Calculated properties

PtSnS₂Se₂ in C2/m, monoclinic, sheet, layer count 2 by rev-vdW-DF2 => VBM depth below vacuum 5.47 eV
HfSSe in P3m1, trigonal, sheet, layer count 2 by PBE+D3(BJ) => VBM depth below vacuum 5.68 eV
BiSbSTe₂ in R3m, rhombohedral, sheet, layer count 2 by PBE0@PBE (remark: doubtful) => VBM depth below vacuum 4.99 eV
BaCa3Bi4S8F4, sheet by PBE (remark: doubtful) => VBM depth below vacuum 5.20 eV
orthorhombic tridymite (SiO₂) in C222₁, orthorhombic, (110)-oriented surface, 13.1 Å slab by PBE => VBM depth below vacuum 6.46 eV; vs measured: SiO2 (amorphous): ionisation energy 9.4 eV
SnSiO₄ in I4₁/amd, tetragonal, (110)-oriented surface, 9.3 Å slab by revPBE+D3(BJ) => VBM depth below vacuum 7.90 eV
orthorhombic ZnGeN2 in Pna21, (100) surface, 8.2 Å film by PBEsol => VBM depth below vacuum 5.58 eV
IrSbTe in Pca2₁, orthorhombic, (100)-oriented surface, 9.6 Å slab by PBEsol => VBM depth below vacuum 4.76 eV
monoclinic HfO₂, (010)-oriented surface, 10.4 Å slab by PBE0@PBE => VBM depth below vacuum 5.28 eV
α-AlRbF₄ in P4/mbm, tetragonal, (100)-oriented surface, 10.4 Å slab by PBE => VBM depth below vacuum 7.38 eV
magnesium aluminum hydride MgAl₂H₈, sheet by r2SCAN => VBM depth below vacuum 8.18 eV
1T-PtSe2 in P-3m1, sheet, 2 layers by optB88-vdW => VBM depth below vacuum 5.07 eV
LiSbTe₂ in P-42₁m, tetragonal, (100)-oriented surface, 14.6 Å slab by rev-vdW-DF2 => VBM depth below vacuum 5.06 eV
ε-GaTe, sheet, layer count 3 by PBE+D3(BJ) => VBM depth below vacuum 4.69 eV; vs measured: GaTe (C2/m): ionisation energy 4.95 eV
Zn2GeS4 in I-42m, (101) surface, 14.0 Å film by HSE06@PBE => VBM depth below vacuum 6.99 eV
gallium aluminum oxide GaAlO₃ in R-3, rhombohedral, (0001)-oriented surface, 13.4 Å slab by HSE06@PBE => VBM depth below vacuum 7.87 eV